DFT results

CuNa3Si4 (space group Pmmn), temperature: 300 / Boltzmann equation in PET-MAD, on a structure that the potential relaxed and DFT didn't / mean lattice thermal conductivity at 300 K by the Boltzmann equation in a learned potential 1.07 W/(m K) / lattice thermal conductivity in its best direction at 300 K by the Boltzmann equation in a learned potential 1.63 W/(m K) / lattice thermal conductivity in its worst direction at 300 K by the Boltzmann equation in a learned potential 0.69 W/(m K) / ratio of the best direction's lattice thermal conductivity to the worst's at 300 K by the Boltzmann equation in a learned potential 2.35 / mean lattice thermal conductivity with one isotope of each element at 300 K by the Boltzmann equation in a learned potential 1.08 W/(m K) / mean width of the phonons, as a share of their frequency, at 300 K by the Boltzmann equation in a learned potential 4.9 %
ZnCl2 (space group Pna21), temperature: 300 / Boltzmann equation in PET-MAD, on a structure that the potential relaxed and DFT didn't / mean lattice thermal conductivity at 300 K by the Boltzmann equation in a learned potential 0.76 W/(m K) / lattice thermal conductivity in its best direction at 300 K by the Boltzmann equation in a learned potential 0.82 W/(m K) / lattice thermal conductivity in its worst direction at 300 K by the Boltzmann equation in a learned potential 0.68 W/(m K) / ratio of the best direction's lattice thermal conductivity to the worst's at 300 K by the Boltzmann equation in a learned potential 1.21 / mean lattice thermal conductivity with one isotope of each element at 300 K by the Boltzmann equation in a learned potential 0.76 W/(m K) / mean width of the phonons, as a share of their frequency, at 300 K by the Boltzmann equation in a learned potential 4.0 %
GaGeBO4 (space group Pnma), temperature: 300 / Boltzmann equation in PET-MAD, on a structure that the potential relaxed and DFT didn't / mean lattice thermal conductivity at 300 K by the Boltzmann equation in a learned potential 6.26 W/(m K) / lattice thermal conductivity in its best direction at 300 K by the Boltzmann equation in a learned potential 8.76 W/(m K) / lattice thermal conductivity in its worst direction at 300 K by the Boltzmann equation in a learned potential 4.63 W/(m K) / ratio of the best direction's lattice thermal conductivity to the worst's at 300 K by the Boltzmann equation in a learned potential 1.89 / mean lattice thermal conductivity with one isotope of each element at 300 K by the Boltzmann equation in a learned potential 6.36 W/(m K) / mean width of the phonons, as a share of their frequency, at 300 K by the Boltzmann equation in a learned potential 1.7 %
La2O2Te (space group I4/mmm), temperature: 300 / Boltzmann equation in PET-MAD, on a structure that the potential relaxed and DFT didn't / mean lattice thermal conductivity at 300 K by the Boltzmann equation in a learned potential 9.13 W/(m K) / lattice thermal conductivity in its best direction at 300 K by the Boltzmann equation in a learned potential 11.28 W/(m K) / lattice thermal conductivity in its worst direction at 300 K by the Boltzmann equation in a learned potential 4.83 W/(m K) / ratio of the best direction's lattice thermal conductivity to the worst's at 300 K by the Boltzmann equation in a learned potential 2.33 / mean lattice thermal conductivity with one isotope of each element at 300 K by the Boltzmann equation in a learned potential 9.32 W/(m K) / mean width of the phonons, as a share of their frequency, at 300 K by the Boltzmann equation in a learned potential 1.4 %
HfZrN2Se (space group P-3m1), temperature: 300 / Boltzmann equation in PET-MAD, on a structure that the potential relaxed and DFT didn't / mean lattice thermal conductivity at 300 K by the Boltzmann equation in a learned potential 8.31 W/(m K) / lattice thermal conductivity in its best direction at 300 K by the Boltzmann equation in a learned potential 10.77 W/(m K) / lattice thermal conductivity in its worst direction at 300 K by the Boltzmann equation in a learned potential 3.39 W/(m K) / ratio of the best direction's lattice thermal conductivity to the worst's at 300 K by the Boltzmann equation in a learned potential 3.18 / mean lattice thermal conductivity with one isotope of each element at 300 K by the Boltzmann equation in a learned potential 8.81 W/(m K) / mean width of the phonons, as a share of their frequency, at 300 K by the Boltzmann equation in a learned potential 1.0 %
TiSrB2O6 (space group R-3), temperature: 300 / Boltzmann equation in PET-MAD (on a structure that the potential relaxed and DFT didn't) / mean lattice thermal conductivity at 300 K by the Boltzmann equation in a learned potential 4.90 W/(m K) / lattice thermal conductivity in its best direction at 300 K by the Boltzmann equation in a learned potential 5.20 W/(m K) / lattice thermal conductivity in its worst direction at 300 K by the Boltzmann equation in a learned potential 4.10 W/(m K) / ratio of the best direction's lattice thermal conductivity to the worst's at 300 K by the Boltzmann equation in a learned potential 1.26 / mean lattice thermal conductivity with one isotope of each element at 300 K by the Boltzmann equation in a learned potential 4.90 W/(m K) / mean width of the phonons, as a share of their frequency, at 300 K by the Boltzmann equation in a learned potential 2.4 %
NiCdF6 (space group P312), temperature: 300 / Boltzmann equation in PET-OMat (on a structure that the potential relaxed and DFT didn't) / mean lattice thermal conductivity at 300 K by the Boltzmann equation in a learned potential 2.60 W/(m K) / lattice thermal conductivity in its best direction at 300 K by the Boltzmann equation in a learned potential 3.50 W/(m K) / lattice thermal conductivity in its worst direction at 300 K by the Boltzmann equation in a learned potential 2.10 W/(m K) / ratio of the best direction's lattice thermal conductivity to the worst's at 300 K by the Boltzmann equation in a learned potential 1.61 / mean lattice thermal conductivity with one isotope of each element at 300 K by the Boltzmann equation in a learned potential 2.60 W/(m K) / mean width of the phonons, as a share of their frequency, at 300 K by the Boltzmann equation in a learned potential 5.6 %
ReBeN3 (space group Cc), temperature: 300, grain: 50 / Boltzmann equation in PET-MAD, on a structure that the potential relaxed and DFT didn't / mean lattice thermal conductivity at 300 K by the Boltzmann equation in a learned potential 10.73 W/(m K) / lattice thermal conductivity in its best direction at 300 K by the Boltzmann equation in a learned potential 13.01 W/(m K) / lattice thermal conductivity in its worst direction at 300 K by the Boltzmann equation in a learned potential 8.86 W/(m K) / ratio of the best direction's lattice thermal conductivity to the worst's at 300 K by the Boltzmann equation in a learned potential 1.47 / mean lattice thermal conductivity with one isotope of each element at 300 K by the Boltzmann equation in a learned potential 10.76 W/(m K) / mean width of the phonons, as a share of their frequency, at 300 K by the Boltzmann equation in a learned potential 1.4 %
UNa2O4 (space group Pbam), temperature: 300 / Boltzmann equation in PET-OMat, on a structure that the potential relaxed and DFT didn't / mean lattice thermal conductivity at 300 K by the Boltzmann equation in a learned potential 3.03 W/(m K) / lattice thermal conductivity in its best direction at 300 K by the Boltzmann equation in a learned potential 6.01 W/(m K) / lattice thermal conductivity in its worst direction at 300 K by the Boltzmann equation in a learned potential 1.44 W/(m K) / ratio of the best direction's lattice thermal conductivity to the worst's at 300 K by the Boltzmann equation in a learned potential 4.16 / mean lattice thermal conductivity with one isotope of each element at 300 K by the Boltzmann equation in a learned potential 3.03 W/(m K) / mean width of the phonons, as a share of their frequency, at 300 K by the Boltzmann equation in a learned potential 4.4 %
Pt3PdS4 (space group Fmmm), temperature: 300 / Boltzmann equation in PET-MAD, on a structure that the potential relaxed and DFT didn't / mean lattice thermal conductivity at 300 K by the Boltzmann equation in a learned potential 39.75 W/(m K) / lattice thermal conductivity in its best direction at 300 K by the Boltzmann equation in a learned potential 49.01 W/(m K) / lattice thermal conductivity in its worst direction at 300 K by the Boltzmann equation in a learned potential 34.06 W/(m K) / ratio of the best direction's lattice thermal conductivity to the worst's at 300 K by the Boltzmann equation in a learned potential 1.44 / mean lattice thermal conductivity with one isotope of each element at 300 K by the Boltzmann equation in a learned potential 41.56 W/(m K) / mean width of the phonons, as a share of their frequency, at 300 K by the Boltzmann equation in a learned potential 0.3 %
Na2PtB2O6 (space group R-3), temperature: 300, grain: 20 / Boltzmann equation in PET-MAD (on a structure that the potential relaxed and DFT didn't) / mean lattice thermal conductivity at 300 K by the Boltzmann equation in a learned potential 6.10 W/(m K) / lattice thermal conductivity in its best direction at 300 K by the Boltzmann equation in a learned potential 7.30 W/(m K) / lattice thermal conductivity in its worst direction at 300 K by the Boltzmann equation in a learned potential 3.70 W/(m K) / ratio of the best direction's lattice thermal conductivity to the worst's at 300 K by the Boltzmann equation in a learned potential 1.98 / mean lattice thermal conductivity with one isotope of each element at 300 K by the Boltzmann equation in a learned potential 6.20 W/(m K) / mean width of the phonons, as a share of their frequency, at 300 K by the Boltzmann equation in a learned potential 2.1 %
LaSr2RbF8 (space group I4/mmm), temperature: 300 / Boltzmann equation in PET-MAD, on a structure that the potential relaxed and DFT didn't / mean lattice thermal conductivity at 300 K by the Boltzmann equation in a learned potential 3.91 W/(m K) / lattice thermal conductivity in its best direction at 300 K by the Boltzmann equation in a learned potential 4.02 W/(m K) / lattice thermal conductivity in its worst direction at 300 K by the Boltzmann equation in a learned potential 3.85 W/(m K) / ratio of the best direction's lattice thermal conductivity to the worst's at 300 K by the Boltzmann equation in a learned potential 1.04 / mean lattice thermal conductivity with one isotope of each element at 300 K by the Boltzmann equation in a learned potential 3.91 W/(m K) / mean width of the phonons, as a share of their frequency, at 300 K by the Boltzmann equation in a learned potential 3.5 %
KRbSe3 (space group Cmc21), temperature: 300 / Boltzmann equation in PET-MAD, on a structure that the potential relaxed and DFT didn't / mean lattice thermal conductivity at 300 K by the Boltzmann equation in a learned potential 0.54 W/(m K) / lattice thermal conductivity in its best direction at 300 K by the Boltzmann equation in a learned potential 0.62 W/(m K) / lattice thermal conductivity in its worst direction at 300 K by the Boltzmann equation in a learned potential 0.49 W/(m K) / ratio of the best direction's lattice thermal conductivity to the worst's at 300 K by the Boltzmann equation in a learned potential 1.26 / mean lattice thermal conductivity with one isotope of each element at 300 K by the Boltzmann equation in a learned potential 0.55 W/(m K) / mean width of the phonons, as a share of their frequency, at 300 K by the Boltzmann equation in a learned potential 5.0 %
Rh2NiSrO6 (space group P-31m), temperature: 300 / Boltzmann equation in PET-OMat (on a structure that the potential relaxed and DFT didn't) / mean lattice thermal conductivity at 300 K by the Boltzmann equation in a learned potential 3.20 W/(m K) / lattice thermal conductivity in its best direction at 300 K by the Boltzmann equation in a learned potential 3.80 W/(m K) / lattice thermal conductivity in its worst direction at 300 K by the Boltzmann equation in a learned potential 2.10 W/(m K) / ratio of the best direction's lattice thermal conductivity to the worst's at 300 K by the Boltzmann equation in a learned potential 1.77 / mean lattice thermal conductivity with one isotope of each element at 300 K by the Boltzmann equation in a learned potential 3.20 W/(m K) / mean width of the phonons, as a share of their frequency, at 300 K by the Boltzmann equation in a learned potential 2.1 %
PbMg2P2 (space group P-3m1), temperature: 300 / Boltzmann equation in PET-MAD, on a structure that the potential relaxed and DFT didn't / mean lattice thermal conductivity at 300 K by the Boltzmann equation in a learned potential 1.20 W/(m K) / lattice thermal conductivity in its best direction at 300 K by the Boltzmann equation in a learned potential 1.37 W/(m K) / lattice thermal conductivity in its worst direction at 300 K by the Boltzmann equation in a learned potential 0.88 W/(m K) / ratio of the best direction's lattice thermal conductivity to the worst's at 300 K by the Boltzmann equation in a learned potential 1.56 / mean lattice thermal conductivity with one isotope of each element at 300 K by the Boltzmann equation in a learned potential 1.22 W/(m K) / mean width of the phonons, as a share of their frequency, at 300 K by the Boltzmann equation in a learned potential 6.6 %
Ce2N2S (space group P63/mmc), temperature: 300 / Boltzmann equation in PET-OMat, on a structure that the potential relaxed and DFT didn't / mean lattice thermal conductivity at 300 K by the Boltzmann equation in a learned potential 9.70 W/(m K) / lattice thermal conductivity in its best direction at 300 K by the Boltzmann equation in a learned potential 11.64 W/(m K) / lattice thermal conductivity in its worst direction at 300 K by the Boltzmann equation in a learned potential 5.83 W/(m K) / ratio of the best direction's lattice thermal conductivity to the worst's at 300 K by the Boltzmann equation in a learned potential 2.00 / mean lattice thermal conductivity with one isotope of each element at 300 K by the Boltzmann equation in a learned potential 9.75 W/(m K) / mean width of the phonons, as a share of their frequency, at 300 K by the Boltzmann equation in a learned potential 1.5 %